First-principles data

## bare InP(111)A-(2×2), reaction AsH3(g) → AsH2* + H* (dissociative adsorption; AsH2 goes to the In atom and H to the P atom) at two bonded surface atoms (bare In and bare P), surface supercell of 1.80 nm²
r2SCAN+rVV10 results
transition-state interatomic distance of the As–In bond made in the reaction: 2.76 angstrom
transition-state interatomic distance of the H–P bond made in the reaction: 1.72 angstrom
R(As-H) in the transition-state geometry, bond broken: 1.81 angstrom
minimum possible magnitude of the imaginary frequency at the saddle point: 801 cm-1